compound	space group	functional	Mo 4d orbital occupancy per atom	mean energy of the filled molybdenum 4d states measured from the Fermi level [eV]	Rh 4d orbital occupancy per atom	mean energy of the filled rhodium 4d states measured from the Fermi level [eV]	Ir 5d orbital occupancy per atom	mean energy of the filled iridium 5d states measured from the Fermi level [eV]
Mo2Rh3Ir3	Pm, No. 6	r2SCAN	5.1	-3.58	8.1	-3.57	7.8	-3.93